wurtzite MgTe, biaxial ε_∥ = -3%, (0001) plane
functional: PBEsol
remark: without LO-TO splitting
maximum zone-center phonon frequency (no LO-TO splitting): 278 cm⁻¹

Al5P4Sb in I-4, tetragonal
functional: GFN1-xTB (tight binding)
V/N: 21.9 Å³/atom

Ru in Im-3m, cubic
functional: PBE
N(E) within ~0.2 eV of E_F: 2.012 states/eV per atom
average electron speed at the Fermi level: 3.601 10⁵ m/s

GaTe, sheet, biaxial in-plane strain ε = +0.8%
functional: PBE
mean nearest-neighbour distance: 2.595 Å
z_max − z_min of the atomic positions: 4.996 Å
shortest Ga–neighbor distance in the first coordination shell: 2.477 Å
d_max from Ga to its first coordination shell: 2.713 Å

Ba8Sb4OH2 in I4/mmm
functional: PBEsol
V/N: 33.5 Å³/atom

Pb2ZrHfO6 in R3m, rhombohedral, uniaxial strain ε = -0.8% along [0001]
functional: GLLB-SC
CBM effective mass: 0.40 m_e

InGa2Sb3 in Imm2, orthorhombic
functional: AM05
remark: doubtful: it includes the strain energy of another functional's geometry
formation energy per atom: -0.11 eV atom⁻¹

Ga4As3Bi in Pmm2
functional: SCAN
N(E) within ~0.2 eV of E_F: 0.012 states/eV per atom

CSi3O8 in Cmmm, orthorhombic
functional: PBE
calculated band gap E_g: 2.11 eV

BiSn in Fm-3m
functional: vdW-DF-C09
V/N: 31.3 Å³/atom

ZrTiS4 in P21212, orthorhombic
functional: PET-OMat-S (machine-learned potential)
formation energy per atom: -1.30 eV atom⁻¹

half-Heusler MnPtSn in F-43m, cubic, external pressure of 12 GPa
functional: r2SCAN
calculated band gap E_g: 0.00 eV